First-principles data

crystal	system	functional	remark	result
bare TiN(100)	W(CO)6 adsorbed on a full inhibitor layer of butanethiol (bound by BuSH → C4H9S* + ½ H2; 5.6 per nm²), 1.78 nm² cell, gas at 10 Pa	transition-state theory on optB88-vdW//r2SCAN+rVV10	not checked against measurements; its electronic state is in doubt; the reference layer relaxed to a lower form; with estimated vibrations	log10 of the equilibrium fractional coverage by the intact molecule, ignoring reactions (250 °C) -9.4
amorphous mixed oxide of indium, gallium and zinc in the atomic proportions 1:3:2	Ga atom (bonded to 4 O at 1.79 to 1.89 Å), defect-free, quenched sample 2	HSE06 on r2SCAN geometries	such values missed their lab check; a learned potential made the glass	quadrupole coupling C_Q of ⁷¹Ga -17.7 MHz
short-circuited Ru/wz-AlN/Ru heterostructure with all layers (0001)-oriented	12 cation planes thick, hcp Ru strained to fit the film, abrupt single-domain model, planes counted from the interface that the polarization points away from	r2SCAN+rVV10	not checked against measurements	out-of-plane polar cation-anion offset in cation plane 1 0.57 Å; out-of-plane polar cation-anion offset in cation plane 2 0.59 Å; out-of-plane polar cation-anion offset in cation plane 3 0.59 Å; out-of-plane polar cation-anion offset in cation plane 4 0.59 Å; out-of-plane polar cation-anion offset in cation plane 5 0.59 Å; out-of-plane polar cation-anion offset in cation plane 6 0.59 Å
reaction 3 MoO2Cl2(g) + 4 CO(g) → Mo(s) + 2 MoOCl3(g) + 4 CO2(g)	-	RPBE//rev-vdW-DF2	this method missed its lab check, putting depositions too far uphill	electronic reaction energy -1.86 eV; reaction free energy with each gas at 1 bar (200 °C) -0.75 eV; reaction free energy with each gas at 1 bar (300 °C) -0.58 eV; reaction free energy with each gas at 1 bar (400 °C) -0.41 eV
acetic acid adsorbed on hydroxylated β-Ga2O3(010), with 5.8 terminal OH and 5.8 bridging OH per nm²	coverage 0.73 per nm², intact	RPBE-D3//r2SCAN+rVV10	not checked against measurements	adsorption energy (negative if bound) -1.13 eV
system of two uncharged Cr atoms in free space	lowest electronic state found, classical scattering by the repulsive part of the potential, Cr striking Cr at rest, by laboratory energy	scalar-relativistic r2SCAN	not checked against measurements	nuclear stopping cross section (at 200 eV) 274 eV Å²; nuclear stopping cross section (at 600 eV) 525 eV Å²; nuclear stopping cross section (at 2000 eV) 987 eV Å²; nuclear stopping cross section (at 6000 eV) 1500 eV Å²
polar orthorhombic (Pca21) Hf0.5Zr0.5O2 with Ti on 6.25% of the cation sites	(001) film at 0% biaxial strain, one quasi-random Hf15Zr15Ti2O64 cell, single domain, axis 1 the long one and 3 along the polarization as counted from fluorite	r2SCAN+rVV10	not checked against measurements	piezoelectric constant d33,f of a clamped film (along its normal) -4.77 pm/V
InGaZnO4 in the amorphous state	In atom (bonded to 5 O; 2.96 Å from the defect) at interstitial H (charge -1; as H on metal; nearest metals Zn at 1.7 Å, Zn at 1.7 Å, Ga at 2.2 Å, In at 2.8 Å and In at 3.0 Å)	LAK on r2SCAN geometries	such values missed their lab check, which had only other elements; a learned potential made the glass; usually not the lowest form at this charge	quadrupole coupling C_Q of ¹¹⁵In 170 MHz